Calculated properties

formula	space group	system	theory	MLIP migration barrier of interstitial H along the lowest-energy path [eV]
Sc5Zr3N8	R-3m, No. 166	ion: H, by: interstitial, directions: 1	a learned potential (on structures that it relaxed and DFT didn't)	0.68
Al2VO5	Cmcm	ion: H, by: interstitial, directions: 1	a learned potential (on structures that it relaxed and DFT didn't)	0.732